Simulation summary

rhombohedral perovskite lanthanum aluminate, N substituting for O neighboring Sr substituting for La by PBE0 (remark: N_O–Sr_La(+6) may not be converged; N_O–Sr_La(+5) may not be converged) => (6+/5+) defect level above the top of the valence band 0.39 eV
perovskite strontium hafnium sulfide, Hf interstitial by DD-RSH-CAM (remark: further charges may be stable) => (4+/3+) defect level above the top of the valence band 1.99 eV, (4+/3+) defect level below the bottom of the conduction band 0.60 eV, (3+/2+) defect level above the top of the valence band 2.20 eV, (3+/2+) defect level below the bottom of the conduction band 0.38 eV, (2+/1+) defect level above the top of the valence band 2.41 eV, (2+/1+) defect level below the bottom of the conduction band 0.18 eV
3C-silicon carbide (F-43m, cubic), P substituting for C by HSE (remark: further charges may be stable) => (1+/0) defect level above the top of the valence band 2.19 eV; vs measured: SiC (6H, P63mc): defect level below the conduction band 110 meV (for P, donor, cubic site)
AlGeP (P3m1, trigonal), Ge vacancy, site 1c at 2/3 1/3 0.65 by HSE (remark: further charges may be stable) => acceptor ionization energy (0/1-) 0.75 eV, (0/1-) defect level below the bottom of the conduction band 0.53 eV, (1-/2-) defect level above the top of the valence band 1.20 eV, (1-/2-) defect level below the bottom of the conduction band 0.09 eV
As2TeSe2 (C2/m, monoclinic), Ge substituting for As, site 4i at 0.3 0 0.86 by HSE => (1+/0) defect level above the top of the valence band 0.34 eV, donor ionization energy (1+/0) 0.66 eV, acceptor ionization energy (0/1-) 0.39 eV, (0/1-) defect level below the bottom of the conduction band 0.61 eV
HfO2 (Pca21), Ni on Hf's site by r2SCAN with HSE06 band edges (remark: further charges may be stable) => (2-/4-) defect level above the top of the valence band 5.11 eV, (2-/4-) defect level below the bottom of the conduction band 0.97 eV
Sr3ScP3 (P21/c, monoclinic), Mn substituting for Sc by r2SCAN+rVV10 with HSE06 band edges (remark: further charges may be stable) => (1+/0) defect level above the top of the valence band 0.68 eV, donor ionization energy (1+/0) 1.67 eV, acceptor ionization energy (0/1-) 1.06 eV, (0/1-) defect level below the bottom of the conduction band 1.29 eV
ZnZrNb2O8 (P2, monoclinic), O vacancy, site 2e at 0.28 0.8 0.81 by r2SCAN with HSE06 band edges (remark: further charges may be stable) => (2+/0) defect level above the top of the valence band 3.72 eV, (2+/0) defect level below the bottom of the conduction band 1.14 eV